First-principles data

r2SCAN meta-GGA predicts that a chlorine-on-sulfur substitution in copper aluminum sulfide Cu3AlS4 (space group I-42m, tetragonal) (1 of 16 replaced) has a mean density of states in a window of roughly ±0.4 eV centred on E_F of 0.593 states/eV per atom.
mBEEF predicts that a sulfur-on-nitrogen substitution in Sc3SnCN (space group P-3m1, trigonal) (1 of 6 replaced) (remark: doubtful: it includes the strain energy of another functional's geometry) has a substitution energy of 0.71 eV.
HSE06 hybrid DFT predicts that BaAgZn2 intermetallic (space group R-3m, rhombohedral) has a mean density of states in a window of roughly ±0.2 eV centred on E_F of 0.519 states/eV per atom and an avg. Fermi velocity v_F of 6.226 10⁵ m/s.
HSE06 hybrid DFT predicts that the neutral rubidium vacancy in rubidium silver bromide RbAgBr3 (space group I4/m, tetragonal) (30-atom host supercell, chemical potentials taken from the elemental phases) (remark: doubtful: it includes the strain energy of another functional's geometry) has an E_form of 4.62 eV.
HSE06 hybrid DFT gives a neutral interstitial lithium atom in Na2HOBr (space group P2_1/m, monoclinic) (30-atom host supercell, chemical potentials taken from the elemental phases) (remark: doubtful: it includes the strain energy of another functional's geometry) an E_form of 1.59 eV.
vdW-DF3-opt1 predicts that the magnesium iridium platinum silicide Mg4IrPtSi2 (space group P-6m2, hexagonal) has a mean density of states in a window of roughly ±0.4 eV centred on E_F of 0.186 states/eV per atom.
SevenNet-l3i5 (machine-learned potential) gives N substituting for O (next to 2 Ti) in Ba3Ti2PbO9 (space group P-3m1) (1 in 18) a substitution energy of 4.86 eV.
DFT-LDA gives a silver-on-copper substitution in stannite Cu2HgSnSe4 (1 of 8 replaced) (remark: doubtful: it includes the strain energy of another functional's geometry) a substitution energy of 0.34 eV.